monoclinic benzene (C₆H₆), pressure: 1.5 GPa; r2SCAN+D3(BJ) (remark: doubtful); directionally averaged hole effective mass (harmonic mean) 2.068 m₀
monoclinic Li₂SnGeS₄ (space group Cm); HSE06 (remark: doubtful); directionally averaged hole effective mass (harmonic mean) 0.652 m₀
orthorhombic Si₂CN₄ (space group Aea2), (010) biaxial strain, ε = -1.5%; HSE06 (remark: doubtful); directionally averaged hole effective mass (harmonic mean) 2.288 m₀
rhombohedral Sb₄SSe₃Te₂ (space group R3m); rev-vdW-DF2 (remark: doubtful: the gap is so narrow that the bands may be inverted); directionally averaged hole effective mass (harmonic mean) 0.510 m₀
cubic La₂Zr₂O₇ (space group Fd3̄m), (001) biaxial strain, ε = -1%; HSE06 (remark: doubtful); directionally averaged hole effective mass (harmonic mean) 0.802 m₀
rhombohedral HfSeHBr (space group R3m); LDA; directionally averaged hole effective mass (harmonic mean) 0.671 m₀; G_Hill 33.29 GPa; E_Hill 82.43 GPa; elastic constant C11 179.8 GPa; elastic constant C12 47.54 GPa
rhombohedral Sc₂S₂Se (space group R3̄m); rev-vdW-DF2; directionally averaged hole effective mass (harmonic mean) 0.379 m₀; G_Hill 21.67 GPa; E_Hill 54.50 GPa; elastic constant C11 111.6 GPa; elastic constant C12 29.22 GPa
trigonal AlSiO₃ (space group P3̄1m), +2% strain applied along the [11̄00] axis; TASK; directionally averaged hole effective mass (harmonic mean) 0.886 m₀
BaSc2HfO6 (space group P4/mmm); PBEsol (remark: doubtful); directionally averaged hole effective mass (harmonic mean) 0.992 m₀
triclinic C₂₆H₁₈Se₂ (space group P1̄), pressure: 1 GPa; r²SCAN (remark: doubtful); directionally averaged hole effective mass (harmonic mean) 3.187 m₀
AlGaO3 (space group C2/c), on the lattice of ScGaO3; PBEsol; directionally averaged hole effective mass (harmonic mean) 2.648 m₀
orthorhombic K₂CuC₂O₆ (space group Fdd2); r²SCAN (remark: doubtful); directionally averaged hole effective mass (harmonic mean) 6.127 m₀
Sn₄Se₃Te, two-dimensional (2D) nanosheet, isotropic in-plane strain of +1.5%; r²SCAN; directionally averaged hole effective mass (harmonic mean) 0.281 m₀; elastic strain energy 2.868 meV per atom; mean in-plane 2D stress (positive = tensile) 0.617 N/m
rhombohedral TlSbF₆ (space group R3̄); PBEsol; directionally averaged hole effective mass (harmonic mean) 3.173 m₀; G_Hill 7.99 GPa; E_Hill 20.64 GPa; elastic constant C11 29.94 GPa; elastic constant C12 10.64 GPa
orthorhombic SrCaPd₂O₆ (space group Amm2), uniaxial strain ∥ [010]: -2.4%, transverse dimensions constant; LAK; directionally averaged hole effective mass (harmonic mean) 2.159 m₀
trigonal CsGeO₆Cl (space group P312), uniaxial strain ∥ [112̄0]: +1.6%, transverse dimensions constant; r²SCAN (remark: doubtful); directionally averaged hole effective mass (harmonic mean) 6.067 m₀
monoclinic C₂Sb₂O₆S₂ (space group C2/c), pressure: 6 GPa; rVV10; directionally averaged hole effective mass (harmonic mean) 0.760 m₀
triclinic C₂₀H₁₀N₂ (space group P1̄), pressure: 3 GPa; r2SCAN+D3(BJ); directionally averaged hole effective mass (harmonic mean) 2.273 m₀
tetragonal Pb₄Hf₃O₁₀ (space group I4/mmm), lattice fixed to that of Ba₄Hf₃O₁₀; PBEsol; directionally averaged hole effective mass (harmonic mean) 0.653 m₀
InAlO2 (space group Cm); r²SCAN (remark: doubtful: it relaxed to a cell whose proportions differ from the given one's by over 8%); directionally averaged hole effective mass (harmonic mean) 0.344 m₀
Rb2Na3Br5 (space group C2/m); mTASK (remark: doubtful); directionally averaged hole effective mass (harmonic mean) 1.956 m₀
orthorhombic CTe₂ (space group Pnma); mTASK; directionally averaged hole effective mass (harmonic mean) 0.699 m₀
C8H8OSe2 (space group P-1); MGGAC; directionally averaged hole effective mass (harmonic mean) 2.480 m₀
triclinic C₁₂H₈N₂O₄ (space group P1̄); LDA (remark: doubtful); directionally averaged hole effective mass (harmonic mean) 4.871 m₀